Simulation summary

We ran DFT (r2SCAN) on the cobalt silicide CoSi (space group P6̄2m) and found that its volumetric mass density is 5.89 g/cc, its decomposition energy (negative if stable) is 158 meV/atom, its cohesive energy Ec is 5.02 eV/atom and its D(EF) is 0.24 per eV per atom. In the lab, CoSi (cubic, P213) shows a density of 6.6 g/cm³.

When the barium magnesium silver germanide BaMg₂Ag₄Ge₂ (space group P4/mmm) is calculated with DFT-PBEsol, the volumetric mass density is 6.95 g/cc and the D(EF) is 0.30 per eV per atom.

We ran DFT (r2SCAN) on the lithium aluminum bromide LiAlBr₄ (space group I4̄) and found that its volumetric mass density is 3.05 g/cc, its decomposition energy (negative if stable) is -46 meV/atom and its cohesive energy Ec is 3.21 eV/atom.

We ran DFT (r2SCAN) on MgGaCl3 (space group R3m) and found that its volumetric mass density is 2.69 g/cc, its decomposition energy (negative if stable) is 114 meV/atom and its cohesive energy Ec is 3.24 eV/atom.

When the scandium iridium gallium silicide Sc₂Ir₅GaSi₂ (space group P4/mbm) is calculated with DFT (r2SCAN), the volumetric mass density is 12.94 g/cc, the decomposition energy (negative if stable) is 17 meV/atom, the cohesive energy Ec is 6.52 eV/atom and the D(EF) is 0.28 per eV per atom.

We ran DFT (r2SCAN) on CsIn3O5 (space group P2/m) and found that its volumetric mass density is 6.34 g/cc and its cohesive energy Ec is 4.16 eV/atom.

When TlSbS₂ (space group R3) is calculated with r²SCAN+rVV10, the volumetric mass density is 6.15 g/cc, the decomposition energy (negative if stable) is 36 meV/atom and the cohesive energy Ec is 3.21 eV/atom. When TlSbS2 (weissbergite, P-1) is measured, the density is 6.1 g/cm³ (X-ray).

When the Cs-Pt-Bi compound CsPt₂Bi₂ (space group I4/mmm) is calculated with DFT-PBE, the volumetric mass density is 9.54 g/cc, the decomposition energy (negative if stable) is 46 meV/atom, the cohesive energy Ec is 3.62 eV/atom and the D(EF) is 0.49 per eV per atom.